Relaxed structures from a DFT study of these cases:
- methoxo(methyl)bis(methylcyclopentadienyl)hafnium adsorbed on Si(100)-(2×1), with one OH and one H on each dimer, and every OH on the same side of the row
- the reaction O-H* + Hf(MeCp)2Me(OMe) → O-Hf(MeCp)2Me* + MeOH (Hf(MeCp)2Me(OMe) = methoxo(methyl)bis(methylcyclopentadienyl)hafnium) on Si(100)-(2×1), with one OH and one H on each dimer, and every OH on the same side of the row
- the reaction O-H* + Hf(MeCp)2Me(OMe) → O-Hf(MeCp)2(OMe)* + CH4 (Hf(MeCp)2Me(OMe) = methoxo(methyl)bis(methylcyclopentadienyl)hafnium) on Si(100)-(2×1), with one OH and one H on each dimer, and every OH on the same side of the row

They can include metastable forms and reference structures, such as a clean host or a free molecule. Learned potentials proposed many of the starting structures, and made any amorphous part.

A slab (C14H44HfO5Si56), relaxed in r2SCAN+rVV10 with the first 32 atoms held:
120
Lattice="10.8715 0 0 0 10.8715 0 0 0 32.5" pbc="T T F"
H 0.806 0.806 6.006
H 6.239 0.804 6
H 1.912 1.912 6.006
H 7.35 1.914 6
H 3.524 3.524 6.006
H 8.957 3.522 6
H 4.63 4.63 6.006
H 10.068 4.632 6
H 0.804 6.239 6
H 6.242 6.242 6.006
H 7.348 7.348 6.006
H 1.914 7.35 6
H 3.522 8.957 6
H 8.959 8.959 6.006
H 4.632 10.068 6
H 10.066 10.066 6.006
Si 0 0 6.928
Si 5.436 0 6.928
Si 2.718 2.718 6.928
Si 8.154 2.718 6.928
Si 0 5.436 6.928
Si 5.436 5.436 6.928
Si 2.718 8.154 6.928
Si 8.154 8.154 6.928
Si 4.077 1.359 8.287
Si 9.513 1.359 8.287
Si 1.359 4.077 8.287
Si 6.795 4.077 8.287
Si 4.077 6.795 8.287
Si 9.513 6.795 8.287
Si 1.359 9.513 8.287
Si 6.795 9.513 8.287
Si 8.131 0.021 9.642
Si 5.452 2.701 9.646
Si 10.85 2.744 9.642
Si 8.175 5.417 9.644
Si 2.694 5.456 9.646
Si 0.026 8.126 9.643
Si 5.415 8.176 9.643
Si 2.741 10.85 9.643
Si 1.364 1.366 10.917
Si 4.07 4.08 10.935
Si 6.794 6.797 10.926
Si 9.511 9.505 10.914
Si 6.794 1.362 11.073
Si 9.519 4.086 11.078
Si 1.358 6.787 11.086
Si 4.076 9.508 11.077
Si 5.438 5.439 12.249
Si 8.173 8.136 12.247
Si 0.011 10.86 12.215
Si 2.719 2.71 12.26
Si 8.159 2.724 12.461
Si 0.008 5.427 12.498
Si 2.726 8.14 12.477
Si 5.441 10.867 12.466
Si 9.587 1.283 13.684
Si 4.02 1.414 13.731
Si 6.736 4.148 13.717
Si 4.149 6.723 13.75
Si 6.869 9.437 13.706
Si 1.292 9.573 13.701
Si 1.428 3.993 13.76
Si 9.452 6.855 13.756
Si 2.22 0.479 14.922
Si 4.954 3.21 14.928
Si 7.636 5.942 14.948
Si 10.367 8.683 14.925
Si 8.651 10.381 14.916
Si 0.486 2.171 14.951
Si 3.238 4.922 14.969
Si 5.938 7.669 14.96
H 2.568 0.08 16.323
H 5.352 2.844 16.324
H 10.741 8.391 16.337
H 7.961 5.555 16.354
O 10.793 2.448 16.485
O 2.878 5.401 16.511
O 5.494 8.134 16.495
O 8.16 10.796 16.46
H 8.719 0.582 16.888
H 6.032 8.837 16.872
H 2.328 4.801 17.045
H 0.542 2.852 17.132
H 10.082 5.316 17.238
H 2.986 2.315 17.319
H 0.62 6.38 17.256
H 2.406 7.759 17.768
C 10.688 5.971 17.873
H 9.129 3.138 18.212
H 10.047 6.81 18.163
C 2.827 2.743 18.314
O 1.648 3.521 18.32
H 3.702 3.352 18.563
H 0.995 8.455 18.584
H 0.187 1.158 18.681
C 2.002 8.063 18.734
H 3.652 5.666 18.921
H 2.752 1.916 19.027
H 2.626 8.879 19.109
C 9.409 3.381 19.226
Hf 0.651 4.759 19.545
H 8.408 5.343 19.55
C 10.808 1.255 19.738
C 2.931 5.854 19.703
C 2.02 6.933 19.706
C 9.039 4.554 19.931
H 10.073 0.479 19.973
C 10.249 2.603 20.054
H 0.83 1.044 20.328
C 2.726 5.079 20.873
C 1.228 6.805 20.88
H 3.271 4.189 21.154
C 9.662 4.519 21.192
H 0.432 7.475 21.173
C 10.434 3.325 21.26
C 1.684 5.682 21.612
H 9.584 5.271 21.962
H 0.15 2.993 22.104
H 1.289 5.334 22.553

A slab (C14H44HfO5Si56), relaxed in r2SCAN+rVV10 with the first 32 atoms held:
120
Lattice="10.8715 0 0 0 10.8715 0 0 0 32.5" pbc="T T F"
H 0.806 0.806 6.006
H 6.239 0.804 6
H 1.912 1.912 6.006
H 7.35 1.914 6
H 3.524 3.524 6.006
H 8.957 3.522 6
H 4.63 4.63 6.006
H 10.068 4.632 6
H 0.804 6.239 6
H 6.242 6.242 6.006
H 7.348 7.348 6.006
H 1.914 7.35 6
H 3.522 8.957 6
H 8.959 8.959 6.006
H 4.632 10.068 6
H 10.066 10.066 6.006
Si 0 0 6.928
Si 5.436 0 6.928
Si 2.718 2.718 6.928
Si 8.154 2.718 6.928
Si 0 5.436 6.928
Si 5.436 5.436 6.928
Si 2.718 8.154 6.928
Si 8.154 8.154 6.928
Si 4.077 1.359 8.287
Si 9.513 1.359 8.287
Si 1.359 4.077 8.287
Si 6.795 4.077 8.287
Si 4.077 6.795 8.287
Si 9.513 6.795 8.287
Si 1.359 9.513 8.287
Si 6.795 9.513 8.287
Si 8.134 0.025 9.646
Si 5.466 2.703 9.642
Si 10.846 2.74 9.643
Si 8.166 5.411 9.644
Si 2.696 5.462 9.645
Si 0.027 8.141 9.644
Si 5.412 8.173 9.645
Si 2.735 10.84 9.641
Si 1.345 1.342 10.913
Si 4.092 4.091 10.918
Si 6.78 6.785 10.93
Si 9.523 9.525 10.929
Si 6.802 1.368 11.08
Si 9.503 4.074 11.077
Si 1.365 6.807 11.081
Si 4.069 9.502 11.081
Si 2.75 2.682 12.183
Si 8.181 8.126 12.214
Si 10.866 0.01 12.282
Si 5.421 5.447 12.287
Si 10.87 5.439 12.45
Si 8.158 2.719 12.5
Si 2.723 8.147 12.508
Si 5.439 10.867 12.451
Si 1.449 3.982 13.607
Si 4.013 1.414 13.703
Si 6.726 4.149 13.748
Si 9.449 6.851 13.73
Si 6.875 9.424 13.652
Si 9.577 1.306 13.795
Si 4.128 6.725 13.815
Si 1.292 9.584 13.752
Si 2.221 0.519 14.941
Si 0.544 2.268 14.936
Si 4.925 3.201 14.927
Si 3.162 4.866 14.945
Si 10.36 8.653 14.944
Si 8.618 10.333 14.935
Si 7.649 5.949 14.957
Si 5.959 7.693 14.958
H 2.614 0.183 16.344
H 5.272 2.785 16.323
O 2.459 5.045 16.429
H 8.032 5.591 16.358
H 10.689 8.289 16.356
O 0.224 2.861 16.46
O 5.59 8.249 16.482
O 7.974 10.594 16.459
H 0.825 3.589 16.687
H 6.159 8.968 16.783
H 8.547 0.141 17.108
H 2.403 7.648 17.112
H 3.002 5.31 17.224
H 0.341 6.018 17.766
H 5.325 4.474 17.897
H 5.519 6.245 17.886
H 1.885 9.143 17.888
C 2.341 8.166 18.07
H 2.852 2.635 18.177
H 3.359 8.329 18.424
C 5.123 5.398 18.452
O 3.736 5.574 18.648
C 0.581 6.376 18.758
H 0.333 3.054 18.981
C 1.528 7.392 19.054
C 2.532 2.796 19.198
H 5.258 2.545 19.33
H 5.648 5.343 19.411
C 1.203 3.038 19.62
Hf 2.374 5.185 20.04
C 10.855 5.95 19.972
H 10.088 5.196 20.068
C 4.849 2.549 20.34
C 3.382 2.832 20.326
C 1.549 7.541 20.458
H 5.04 1.566 20.779
H 5.404 3.28 20.931
C 1.225 3.211 21.028
C 0.592 6.658 21.025
H 2.182 8.221 21.007
C 2.566 3.099 21.456
H 4.129 6.824 21.483
H 0.372 3.41 21.659
C 3.704 5.845 21.727
H 4.54 5.156 21.887
H 0.383 6.542 22.078
H 2.917 3.195 22.473
H 3.194 5.952 22.69

A slab (C14H44HfO5Si56), relaxed in r2SCAN+rVV10 with the first 32 atoms held:
120
Lattice="10.8715 0 0 0 10.8715 0 0 0 32.5" pbc="T T F"
H 0.806 0.806 6.006
H 6.239 0.804 6
H 1.912 1.912 6.006
H 7.35 1.914 6
H 3.524 3.524 6.006
H 8.957 3.522 6
H 4.63 4.63 6.006
H 10.068 4.632 6
H 0.804 6.239 6
H 6.242 6.242 6.006
H 7.348 7.348 6.006
H 1.914 7.35 6
H 3.522 8.957 6
H 8.959 8.959 6.006
H 4.632 10.068 6
H 10.066 10.066 6.006
Si 0 0 6.928
Si 5.436 0 6.928
Si 2.718 2.718 6.928
Si 8.154 2.718 6.928
Si 0 5.436 6.928
Si 5.436 5.436 6.928
Si 2.718 8.154 6.928
Si 8.154 8.154 6.928
Si 4.077 1.359 8.287
Si 9.513 1.359 8.287
Si 1.359 4.077 8.287
Si 6.795 4.077 8.287
Si 4.077 6.795 8.287
Si 9.513 6.795 8.287
Si 1.359 9.513 8.287
Si 6.795 9.513 8.287
Si 8.134 0.023 9.644
Si 5.465 2.701 9.642
Si 10.847 2.74 9.644
Si 8.171 5.407 9.644
Si 2.695 5.461 9.643
Si 0.026 8.14 9.644
Si 5.412 8.175 9.642
Si 2.731 10.847 9.646
Si 1.34 1.349 10.928
Si 4.085 4.085 10.916
Si 6.785 6.786 10.92
Si 9.523 9.524 10.927
Si 6.805 1.367 11.079
Si 9.509 4.071 11.082
Si 1.363 6.803 11.079
Si 4.071 9.507 11.077
Si 2.742 2.694 12.206
Si 8.184 8.122 12.21
Si 10.856 0.01 12.289
Si 5.423 5.444 12.264
Si 8.165 2.71 12.502
Si 0.002 5.437 12.461
Si 2.721 8.151 12.494
Si 5.446 10.866 12.451
Si 6.886 9.421 13.646
Si 4.017 1.41 13.705
Si 1.445 3.993 13.654
Si 6.733 4.155 13.724
Si 9.455 6.855 13.731
Si 1.292 9.58 13.743
Si 9.57 1.294 13.82
Si 4.134 6.729 13.781
Si 2.231 0.504 14.94
Si 0.551 2.246 14.95
Si 4.927 3.219 14.896
Si 3.19 4.89 14.946
Si 7.648 5.949 14.939
Si 5.953 7.689 14.936
Si 10.371 8.65 14.952
Si 8.612 10.316 14.969
H 2.613 0.159 16.343
H 5.254 2.86 16.306
H 8.003 5.566 16.338
H 10.738 8.275 16.352
O 0.219 2.78 16.491
O 2.585 5.099 16.489
O 5.531 8.213 16.453
O 7.932 10.503 16.473
H 0.828 3.462 16.805
H 6.108 8.9 16.809
H 8.255 0.3 17.096
H 3.207 5.371 17.176
H 8.871 2.619 17.342
H 5.765 5.405 17.423
H 10.198 5.157 17.551
H 6.294 1.897 17.659
H 9.581 6.745 18.03
C 8.413 2.246 18.249
C 7.046 1.906 18.43
C 9.838 5.747 18.404
H 7.305 7.43 18.439
H 4.496 3.298 18.537
C 5.583 5.249 18.479
O 8.741 5.144 19.003
C 4.919 4.139 19.066
H 10.658 5.856 19.124
H 0.288 1.678 19.217
H 6.014 8.261 19.307
C 6.717 7.425 19.356
C 9.078 2.101 19.493
H 10.805 3.381 19.468
C 5.991 6.13 19.517
Hf 7.375 4.009 19.726
C 6.863 1.544 19.785
C 10.521 2.371 19.77
H 5.935 1.233 20.241
H 7.394 7.601 20.193
C 8.112 1.674 20.434
C 4.948 4.309 20.463
C 5.609 5.533 20.737
H 10.737 2.261 20.832
H 4.55 3.627 21.2
H 8.305 1.488 21.48
H 5.795 5.942 21.718
C 8.056 4.271 21.856
H 9.068 3.875 21.989
H 8.095 5.337 22.105
H 7.417 3.787 22.602

A slab (C14H44HfO5Si56), relaxed in r2SCAN+rVV10 with the first 32 atoms held:
120
Lattice="10.8715 0 0 0 10.8715 0 0 0 32.5" pbc="T T F"
H 0.806 0.806 6.006
H 6.239 0.804 6
H 1.912 1.912 6.006
H 7.35 1.914 6
H 3.524 3.524 6.006
H 8.957 3.522 6
H 4.63 4.63 6.006
H 10.068 4.632 6
H 0.804 6.239 6
H 6.242 6.242 6.006
H 7.348 7.348 6.006
H 1.914 7.35 6
H 3.522 8.957 6
H 8.959 8.959 6.006
H 4.632 10.068 6
H 10.066 10.066 6.006
Si 0 0 6.928
Si 5.436 0 6.928
Si 2.718 2.718 6.928
Si 8.154 2.718 6.928
Si 0 5.436 6.928
Si 5.436 5.436 6.928
Si 2.718 8.154 6.928
Si 8.154 8.154 6.928
Si 4.077 1.359 8.287
Si 9.513 1.359 8.287
Si 1.359 4.077 8.287
Si 6.795 4.077 8.287
Si 4.077 6.795 8.287
Si 9.513 6.795 8.287
Si 1.359 9.513 8.287
Si 6.795 9.513 8.287
Si 8.13 0.024 9.642
Si 5.452 2.701 9.646
Si 10.85 2.742 9.645
Si 8.177 5.415 9.643
Si 2.695 5.456 9.645
Si 0.025 8.126 9.641
Si 5.414 8.178 9.644
Si 2.741 10.852 9.644
Si 1.363 1.364 10.924
Si 4.07 4.079 10.935
Si 6.796 6.795 10.921
Si 9.513 9.507 10.911
Si 6.793 1.364 11.076
Si 9.514 4.08 11.081
Si 1.358 6.788 11.083
Si 4.077 9.514 11.079
Si 5.445 5.435 12.244
Si 8.169 8.143 12.239
Si 0.012 10.853 12.223
Si 2.72 2.711 12.264
Si 5.439 0.004 12.473
Si 8.155 2.72 12.473
Si 0.005 5.424 12.491
Si 2.726 8.143 12.472
Si 9.588 1.273 13.69
Si 4.019 1.424 13.742
Si 6.725 4.143 13.731
Si 4.152 6.723 13.727
Si 9.447 6.857 13.738
Si 6.87 9.44 13.707
Si 1.298 9.571 13.713
Si 1.425 3.995 13.76
Si 2.225 0.479 14.935
Si 0.488 2.169 14.949
Si 7.63 5.953 14.935
Si 10.374 8.664 14.932
Si 8.656 10.369 14.928
Si 4.931 3.227 14.952
Si 3.22 4.953 14.969
Si 5.929 7.673 14.951
H 2.579 0.077 16.33
H 5.331 2.859 16.346
H 7.967 5.595 16.348
H 10.744 8.323 16.342
O 10.783 2.458 16.481
O 2.85 5.513 16.471
H 10.653 5.456 16.457
O 5.485 8.127 16.487
O 8.159 10.778 16.469
H 8.696 0.582 16.897
H 6.002 8.847 16.863
H 0.4 3.099 17.032
H 2.138 5.095 17.001
C 10.569 5.324 17.541
H 9.65 4.766 17.743
H 2.259 1.761 17.992
O 0.828 4.623 18.026
H 10.496 6.314 17.997
H 3.622 2.875 18.136
H 2.061 7.222 18.127
H 0.321 0.492 18.266
H 4.091 5.425 18.63
C 2.84 2.358 18.702
H 9.619 2.687 18.717
C 1.994 7.384 19.203
C 0.452 0.387 19.345
H 3.347 1.649 19.365
H 2.594 8.27 19.43
H 1.459 0.015 19.529
H 0.96 7.615 19.467
C 10.163 2.681 19.65
C 3.576 5.367 19.578
Hf 1.541 3.858 19.734
H 10.617 10.499 19.694
C 0.199 1.677 20.05
C 2.512 6.212 19.968
H 4.572 3.661 20.606
C 3.822 4.437 20.619
H 9.506 4.575 20.634
C 10.112 3.68 20.654
C 2.067 5.764 21.238
C 0.724 2.072 21.312
C 0.109 3.285 21.696
C 2.899 4.685 21.652
H 1.264 6.207 21.81
H 1.454 1.518 21.884
H 0.292 3.831 22.608
H 2.823 4.144 22.582

A slab (C14H44HfO5Si56), relaxed in r2SCAN+rVV10 with the first 32 atoms held:
120
Lattice="10.8715 0 0 0 10.8715 0 0 0 32.5" pbc="T T F"
H 0.806 0.806 6.006
H 6.239 0.804 6
H 1.912 1.912 6.006
H 7.35 1.914 6
H 3.524 3.524 6.006
H 8.957 3.522 6
H 4.63 4.63 6.006
H 10.068 4.632 6
H 0.804 6.239 6
H 6.242 6.242 6.006
H 7.348 7.348 6.006
H 1.914 7.35 6
H 3.522 8.957 6
H 8.959 8.959 6.006
H 4.632 10.068 6
H 10.066 10.066 6.006
Si 0 0 6.928
Si 5.436 0 6.928
Si 2.718 2.718 6.928
Si 8.154 2.718 6.928
Si 0 5.436 6.928
Si 5.436 5.436 6.928
Si 2.718 8.154 6.928
Si 8.154 8.154 6.928
Si 4.077 1.359 8.287
Si 9.513 1.359 8.287
Si 1.359 4.077 8.287
Si 6.795 4.077 8.287
Si 4.077 6.795 8.287
Si 9.513 6.795 8.287
Si 1.359 9.513 8.287
Si 6.795 9.513 8.287
Si 8.135 0.023 9.644
Si 5.465 2.701 9.642
Si 10.847 2.739 9.644
Si 8.171 5.407 9.644
Si 2.696 5.461 9.643
Si 0.027 8.14 9.644
Si 5.412 8.175 9.642
Si 2.731 10.847 9.646
Si 1.341 1.349 10.928
Si 4.086 4.086 10.916
Si 6.785 6.785 10.919
Si 9.524 9.524 10.926
Si 6.806 1.367 11.079
Si 9.51 4.07 11.082
Si 1.364 6.802 11.079
Si 4.071 9.506 11.077
Si 2.743 2.694 12.205
Si 8.185 8.121 12.207
Si 10.857 0.01 12.289
Si 5.423 5.445 12.265
Si 5.446 10.865 12.449
Si 8.167 2.71 12.502
Si 0.003 5.436 12.46
Si 2.722 8.15 12.495
Si 6.888 9.42 13.643
Si 4.018 1.409 13.704
Si 1.446 3.992 13.654
Si 6.734 4.154 13.724
Si 9.456 6.854 13.729
Si 1.292 9.58 13.744
Si 9.57 1.294 13.822
Si 4.135 6.729 13.784
Si 2.232 0.503 14.94
Si 4.928 3.217 14.894
Si 3.191 4.888 14.946
Si 7.651 5.948 14.939
Si 5.956 7.691 14.938
Si 0.553 2.245 14.951
Si 10.372 8.649 14.951
Si 8.612 10.314 14.967
H 2.615 0.157 16.343
H 5.254 2.86 16.304
H 8.011 5.563 16.336
H 10.736 8.271 16.351
O 0.222 2.783 16.491
O 2.589 5.09 16.492
O 5.54 8.221 16.454
O 7.928 10.497 16.471
H 0.836 3.462 16.804
H 6.117 8.915 16.799
H 8.248 0.294 17.094
H 3.216 5.343 17.182
H 8.875 2.628 17.351
H 5.752 5.408 17.426
H 6.299 1.887 17.64
H 10.229 5.168 17.625
H 9.525 6.744 18.02
C 8.41 2.247 18.251
C 7.045 1.897 18.418
C 9.808 5.772 18.439
H 4.486 3.282 18.506
C 5.56 5.241 18.478
H 7.265 7.434 18.471
C 4.9 4.119 19.048
O 8.714 5.142 19.017
H 0.279 1.691 19.24
H 10.591 5.94 19.188
C 6.677 7.412 19.388
H 5.97 8.246 19.352
C 9.064 2.1 19.501
H 10.784 3.39 19.507
C 5.957 6.112 19.528
Hf 7.352 3.997 19.727
C 6.85 1.528 19.77
C 10.503 2.375 19.794
H 5.92 1.209 20.214
H 7.353 7.577 20.228
C 8.091 1.662 20.431
C 4.918 4.274 20.447
C 5.571 5.499 20.739
H 10.708 2.254 20.857
H 4.521 3.581 21.173
H 8.275 1.472 21.478
H 5.749 5.897 21.726
C 8.023 4.257 21.861
H 9.034 3.86 22.001
H 8.062 5.323 22.108
H 7.379 3.776 22.605

A slab (C14H44HfO5Si56), relaxed in r2SCAN+rVV10 with the first 32 atoms held:
120
Lattice="10.8715 0 0 0 10.8715 0 0 0 32.5" pbc="T T F"
H 0.806 0.806 6.006
H 6.239 0.804 6
H 1.912 1.912 6.006
H 7.35 1.914 6
H 3.524 3.524 6.006
H 8.957 3.522 6
H 4.63 4.63 6.006
H 10.068 4.632 6
H 0.804 6.239 6
H 6.242 6.242 6.006
H 7.348 7.348 6.006
H 1.914 7.35 6
H 3.522 8.957 6
H 8.959 8.959 6.006
H 4.632 10.068 6
H 10.066 10.066 6.006
Si 0 0 6.928
Si 5.436 0 6.928
Si 2.718 2.718 6.928
Si 8.154 2.718 6.928
Si 0 5.436 6.928
Si 5.436 5.436 6.928
Si 2.718 8.154 6.928
Si 8.154 8.154 6.928
Si 4.077 1.359 8.287
Si 9.513 1.359 8.287
Si 1.359 4.077 8.287
Si 6.795 4.077 8.287
Si 4.077 6.795 8.287
Si 9.513 6.795 8.287
Si 1.359 9.513 8.287
Si 6.795 9.513 8.287
Si 8.132 0.022 9.641
Si 5.448 2.704 9.649
Si 10.851 2.74 9.642
Si 8.176 5.414 9.645
Si 2.695 5.461 9.644
Si 0.03 8.124 9.642
Si 5.412 8.177 9.642
Si 2.741 10.852 9.646
Si 1.364 1.368 10.925
Si 4.063 4.086 10.938
Si 6.787 6.793 10.92
Si 9.518 9.506 10.908
Si 6.789 1.359 11.07
Si 9.519 4.077 11.076
Si 1.367 6.793 11.089
Si 4.077 9.51 11.08
Si 8.166 8.141 12.225
Si 0.018 10.85 12.222
Si 2.705 2.728 12.269
Si 5.435 5.439 12.255
Si 8.156 2.711 12.456
Si 0.017 5.42 12.484
Si 2.735 8.147 12.492
Si 5.437 10.869 12.472
Si 9.59 1.273 13.678
Si 4.01 1.427 13.723
Si 6.73 4.131 13.711
Si 9.45 6.848 13.706
Si 6.88 9.437 13.703
Si 1.304 9.58 13.729
Si 1.428 4.017 13.79
Si 4.16 6.729 13.769
Si 2.209 0.522 14.936
Si 4.949 3.206 14.938
Si 7.662 5.916 14.918
Si 10.369 8.644 14.908
Si 8.667 10.366 14.922
Si 0.46 2.195 14.961
Si 3.256 4.928 15.01
Si 5.98 7.656 14.957
H 2.6 0.193 16.339
H 5.332 2.83 16.334
H 8.029 5.516 16.309
H 10.726 8.239 16.301
H 2.655 8.398 16.385
O 10.756 2.418 16.504
O 5.602 8.114 16.515
O 8.183 10.761 16.471
O 2.983 5.21 16.603
H 8.696 0.592 16.886
H 10.773 3.306 16.894
H 6.161 8.816 16.867
H 2.659 6.049 16.995
H 10.249 5.777 17.382
C 2.513 8.552 17.461
H 1.75 9.325 17.592
H 0.724 4.657 17.685
H 8.551 7.487 17.716
H 3.464 8.91 17.865
O 2.135 7.349 18.076
C 10.78 5.218 18.158
H 10.536 9.201 18.273
H 4.619 6.209 18.512
H 10.08 4.519 18.625
H 2.876 4.091 18.761
C 8.407 7.266 18.775
H 8.194 6.201 18.87
H 7.518 7.811 19.107
C 10.519 8.685 19.221
Hf 1.056 6.587 19.534
C 4.596 6.317 19.596
C 9.591 7.683 19.577
C 2.647 4.61 19.68
H 4.673 7.38 19.832
H 5.486 5.825 20
C 3.363 5.716 20.184
C 0.533 8.898 20.307
H 1.354 9.6 20.332
H 0.84 3.541 20.432
C 1.566 4.33 20.557
C 9.922 7.257 20.892
C 0.146 8.028 21.35
C 2.692 6.149 21.357
H 9.399 6.497 21.455
C 1.602 5.269 21.603
H 2.999 6.976 21.982
H 0.62 7.947 22.315
H 0.909 5.33 22.428

A slab (H24O4Si56), relaxed in r2SCAN+rVV10 with the first 32 atoms held:
84
Lattice="10.8715 0 0 0 10.8715 0 0 0 32.5" pbc="T T F"
H 0.806 0.806 6.006
H 6.239 0.804 6
H 1.912 1.912 6.006
H 7.35 1.914 6
H 3.524 3.524 6.006
H 8.957 3.522 6
H 4.63 4.63 6.006
H 10.068 4.632 6
H 0.804 6.239 6
H 6.242 6.242 6.006
H 7.348 7.348 6.006
H 1.914 7.35 6
H 3.522 8.957 6
H 8.959 8.959 6.006
H 4.632 10.068 6
H 10.066 10.066 6.006
Si 0 0 6.928
Si 5.436 0 6.928
Si 2.718 2.718 6.928
Si 8.154 2.718 6.928
Si 0 5.436 6.928
Si 5.436 5.436 6.928
Si 2.718 8.154 6.928
Si 8.154 8.154 6.928
Si 4.077 1.359 8.287
Si 9.513 1.359 8.287
Si 1.359 4.077 8.287
Si 6.795 4.077 8.287
Si 4.077 6.795 8.287
Si 9.513 6.795 8.287
Si 1.359 9.513 8.287
Si 6.795 9.513 8.287
Si 8.132 0.025 9.644
Si 5.463 2.702 9.643
Si 10.847 2.739 9.644
Si 8.17 5.409 9.643
Si 2.697 5.46 9.644
Si 0.027 8.138 9.644
Si 5.412 8.175 9.644
Si 2.734 10.844 9.644
Si 1.349 1.35 10.922
Si 4.088 4.088 10.921
Si 6.784 6.785 10.923
Si 9.521 9.524 10.924
Si 6.801 1.367 11.08
Si 9.504 4.07 11.079
Si 1.365 6.802 11.079
Si 4.072 9.507 11.08
Si 2.747 2.691 12.207
Si 8.18 8.127 12.212
Si 10.863 0.01 12.275
Si 5.427 5.445 12.274
Si 5.439 0 12.458
Si 8.156 2.715 12.5
Si 0.001 5.432 12.454
Si 2.726 8.147 12.496
Si 1.455 3.999 13.647
Si 4.022 1.425 13.723
Si 6.723 4.149 13.742
Si 9.448 6.845 13.721
Si 6.873 9.42 13.655
Si 1.296 9.582 13.734
Si 9.572 1.297 13.795
Si 4.141 6.73 13.791
Si 2.226 0.504 14.936
Si 0.554 2.254 14.927
Si 4.926 3.221 14.948
Si 7.652 5.945 14.947
Si 10.376 8.639 14.929
Si 8.63 10.308 14.933
Si 3.186 4.91 14.96
Si 5.96 7.683 14.96
H 2.587 0.154 16.345
H 5.288 2.837 16.345
H 8.037 5.582 16.345
H 10.717 8.287 16.343
O 0.316 2.921 16.448
O 2.645 5.285 16.48
O 5.577 8.215 16.482
O 8.011 10.534 16.477
H 1.926 4.722 16.791
H 6.144 8.926 16.803
H 10.839 2.351 17.136
H 8.65 10.614 17.189

A slab (C13H40HfO4Si56), relaxed in r2SCAN+rVV10 with the first 32 atoms held:
114
Lattice="10.8715 0 0 0 10.8715 0 0 0 32.5" pbc="T T F"
H 0.806 0.806 6.006
H 6.239 0.804 6
H 1.912 1.912 6.006
H 7.35 1.914 6
H 3.524 3.524 6.006
H 8.957 3.522 6
H 4.63 4.63 6.006
H 10.068 4.632 6
H 0.804 6.239 6
H 6.242 6.242 6.006
H 7.348 7.348 6.006
H 1.914 7.35 6
H 3.522 8.957 6
H 8.959 8.959 6.006
H 4.632 10.068 6
H 10.066 10.066 6.006
Si 0 0 6.928
Si 5.436 0 6.928
Si 2.718 2.718 6.928
Si 8.154 2.718 6.928
Si 0 5.436 6.928
Si 5.436 5.436 6.928
Si 2.718 8.154 6.928
Si 8.154 8.154 6.928
Si 4.077 1.359 8.287
Si 9.513 1.359 8.287
Si 1.359 4.077 8.287
Si 6.795 4.077 8.287
Si 4.077 6.795 8.287
Si 9.513 6.795 8.287
Si 1.359 9.513 8.287
Si 6.795 9.513 8.287
Si 8.131 0.025 9.638
Si 5.446 2.712 9.647
Si 10.854 2.738 9.641
Si 8.174 5.411 9.644
Si 2.698 5.461 9.65
Si 0.04 8.122 9.639
Si 5.407 8.176 9.64
Si 2.735 10.848 9.65
Si 1.36 1.366 10.934
Si 4.073 4.094 10.949
Si 6.774 6.783 10.915
Si 9.529 9.51 10.891
Si 6.783 1.365 11.062
Si 9.532 4.083 11.073
Si 1.378 6.799 11.099
Si 4.057 9.491 11.083
Si 8.18 8.129 12.178
Si 0.01 10.847 12.235
Si 2.715 2.726 12.265
Si 5.423 5.459 12.289
Si 8.158 2.722 12.439
Si 5.415 10.866 12.44
Si 0.034 5.426 12.488
Si 2.736 8.132 12.541
Si 6.868 9.421 13.611
Si 9.563 1.28 13.676
Si 4.004 1.411 13.719
Si 6.753 4.144 13.704
Si 9.45 6.86 13.687
Si 1.46 4.022 13.789
Si 1.284 9.58 13.759
Si 4.15 6.706 13.863
Si 0.456 2.211 14.92
Si 5.002 3.165 14.91
Si 7.684 5.931 14.924
Si 10.313 8.672 14.913
Si 8.598 10.361 14.871
Si 2.191 0.527 14.956
Si 6.015 7.69 14.95
Si 3.276 4.853 15.113
H 5.472 2.718 16.252
H 8.115 5.563 16.308
H 10.557 8.31 16.34
H 2.556 0.2 16.365
H 1.934 7.389 16.429
O 7.973 10.667 16.396
O 10.791 2.537 16.475
H 10.231 3.316 16.548
O 5.763 8.305 16.479
H 3.394 8.381 16.623
O 2.953 5.087 16.687
H 6.335 9.056 16.689
H 8.557 0.249 17.011
C 2.459 8.079 17.094
H 1.835 8.968 17.204
H 3.826 2.032 17.532
H 5.831 6.056 17.658
H 6.039 4.304 17.772
H 1.317 2.76 18.105
C 5.638 5.181 18.287
C 2.72 7.462 18.422
C 3.496 2.489 18.452
Hf 3.426 5.029 18.626
H 6.245 2.297 18.746
H 4.868 7.869 18.728
C 2.169 2.862 18.761
H 0.735 6.616 18.998
C 3.946 7.464 19.114
H 6.228 5.321 19.199
C 1.774 6.786 19.243
C 4.326 2.79 19.559
C 5.756 2.401 19.714
C 2.17 3.419 20.055
H 5.822 1.436 20.223
H 6.317 3.128 20.303
C 3.764 6.824 20.367
C 3.503 3.39 20.543
C 2.415 6.433 20.457
H 1.306 3.793 20.58
H 4.526 6.665 21.115
H 1.958 5.928 21.293
H 3.836 3.742 21.51
